Simulation summary

At the DFT-LDA level, Mg3SSe2 [Immm] shows a formation energy of -1.39 eV/atom.

According to MACE-MPA-0 (machine-learned potential), ordered Mg0.6Cd0.4Se [R-3m] has a formation energy of -0.92 eV/atom.

At the SevenNet-l3i5 (machine-learned potential) level, TiWNbC3 [P3m1] shows a formation energy of -0.48 eV/atom.

According to DFT-LDA, intermetallic Pt2AgZn [Pmmm] has a formation energy of -0.25 eV/atom.

According to WC, La2LuAlO6 [P21/c] (remark: doubtful: it includes the strain energy of another functional's geometry) has a formation energy of -3.61 eV/atom.

According to SevenNet-l3i5+D3(BJ) (machine-learned potential), intermetallic LiSrBi [P63/mmc] has a formation energy of -0.84 eV/atom.

According to rev-vdW-DF2, zirconium oxide (Zr2O) [P-31m] (remark: doubtful: it includes the strain energy of another functional's geometry) has a formation energy of -1.99 eV/atom.

According to HSE06 hybrid DFT, lanthanum aluminum silicide (LaAl2Si2) [P-3m1] has a formation energy of -0.47 eV/atom.

At the HSE06 hybrid DFT level, intermetallic MoPd2Zn [I4/mmm] shows a formation energy of -0.05 eV/atom.

According to SevenNet-0 (machine-learned potential), MgLa2SiO6 [I4/m] has a formation energy of -3.17 eV/atom.

According to r2SCAN+SOC, AuLiCuPSe4 [I-4] has a formation energy of -0.35 eV/atom.

At the r2SCAN meta-GGA level, Al5P2AsSb2 [R3m] shows a formation energy of -0.46 eV/atom.

At the RPA@r2SCAN level, ordered W0.5Mo0.5Pt [Cmmm] shows a formation energy of -0.26 eV/atom.

According to PET-MAD-S 1.6 (machine-learned potential), yttrium copper silicide (YCu2Si) [P63/mmc] has a formation energy of -0.49 eV/atom.

At the vdW-DF-cx level, Sc3Ir2Ni [Cmmm] (remark: doubtful: it includes the strain energy of another functional's geometry) shows a formation energy of -0.88 eV/atom.

At the TPSS level, Cd4HgSTe4 [R3m] (remark: doubtful: it includes the strain energy of another functional's geometry) shows a formation energy of -0.36 eV/atom.

At the HSE06 hybrid DFT level, BaRuAs [P4/nmm] shows a formation energy of -0.82 eV/atom.

According to DFT (PBEsol), NbSi5C6 [P3m1] has a formation energy of -0.12 eV/atom.

According to DFT (PBEsol), tungsten ruthenium nitride (WRu5N3) [P3m1] has a formation energy of 0.33 eV/atom.

According to SevenNet-0 (machine-learned potential), NiZnSi [P42/mmc] has a formation energy of -0.24 eV/atom.

At the SCAN level, K2SrSiO4 [I-42m] shows a formation energy of -2.58 eV/atom.

At the HSE06 hybrid DFT level, Sr2SbH [P4/nmm] (remark: doubtful: it includes the strain energy of another functional's geometry) shows a formation energy of -0.99 eV/atom.

According to MACE-MPA-0 (machine-learned potential), barium thallium oxide (Ba2Tl2O5) [Ima2] has a formation energy of -1.72 eV/atom.

At the HSE06 hybrid DFT level, intermetallic In2AuSn2 [P3m1] shows a formation energy of -0.02 eV/atom.